Simulation summary

* C replacing O in the TiN(001) / a-HfO2 / TiN(001) stack, mixed Hf/Ti site (2 Hf, 1 Ti), 2.3 Å from the electrode's outermost plane at interface 1, 8.6×10¹³ cm⁻²: r2SCAN (remark: one site in one model; includes another atom's leaving its site) number of electrons transferred from the defect to the electrode (Bader) -0.81, distance from the C atom to its nearest bonded neighbour, Hf 2.060 Å, net Bader charge of the C atom -1.87 e
* dissociation of adsorbed SiCl2F2 into adsorbed SiClF2 and adsorbed Cl on the Si-terminated (021) surface of ZrSi2 (c < a < b setting): rev-vdW-DF2 (remark: DFT didn't follow the whole path) Si–Cl distance in the transition state, breaking bond 2.08 Å, rigid-slab imaginary frequency at the first-order saddle point, given as a positive number 76 cm^-1, net QTAIM charge on the adsorbate in the transition state -0.31 e, zero-point energy contribution to the forward activation barrier -0.03 eV
* a-GaZnO (Ga:Zn = 1:5), O atom (bonded to 1 Ga and 2 Zn; 2.96 Å from the defect) at interstitial H (charge -1; as H on metal; nearest metals Zn at 1.7 Å, Zn at 2.0 Å, Zn at 2.4 Å, Zn at 2.5 Å and Zn at 2.9 Å): r2SCAN (remark: such values missed their lab check; a learned potential made the glass; usually not the lowest form at this charge) ¹⁷O quadrupole coupling constant (C_Q) 5.17 MHz, quadrupolar asymmetry 0.57
* GaN (gallium nitride), N interstitial complexed with Ga-site Sc, lowest formation energy configuration for each q: HSE06 (remark: not checked against measurements) ΔE_f (q = 0) at a hydrostatic volume change ΔV/V_0 = -1.5% 298 meV, ΔE_f (q = 0) at a hydrostatic volume change ΔV/V_0 = +1.5% -291 meV, formation energy at -2% (001) biaxial strain relative to the unstrained crystal, q = 0 766 meV, formation energy at +2% (001) biaxial strain relative to the unstrained crystal, q = 0 -757 meV, ΔE_form (-1% strain, uniaxial stress ∥ [100], q = 0, most stable orientation) 57 meV, ΔE_form (+1% strain, uniaxial stress ∥ [100], q = 0, most stable orientation) -167 meV